Calculated properties

Crystal & Symmetry & System & Theory & Remark & Result \\
\hline
carborundum & P6$_3$mc & C vacancy in the core of the C-core 90° partial of Shockley type on the basal plane, 4H polytype, Burgers vector 1/3⟨1-100⟩, line along ⟨11-20⟩, glide plane (0001), core structure: glide set, with the single-period reconstruction, one defect per 12.3 Å of line & HSE06 on r2SCAN geometries & the same calculation in r2SCAN missed its lab check in Si; may include the metastable core's own relaxation & binding energy to the dislocation (positive if they attract, Fermi level 0.51 eV above the valence band) 2.10 eV; binding energy to the dislocation (positive if they attract, Fermi level 2.61 eV above the valence band) 4.20 eV \\
Si & Fd-3m & V on Si's site at the perfect screw dislocation, Burgers vector 1/2⟨110⟩, line along ⟨110⟩, core structure: glide set, reconstructed with a double period, one defect per 15.4 Å of line & HSE06 on r2SCAN geometries & the same calculation in r2SCAN missed its lab check & binding energy to the dislocation (positive if they attract, charge -1) 1.01 eV; binding energy to the dislocation (positive if they attract, charge 0) 1.15 eV \\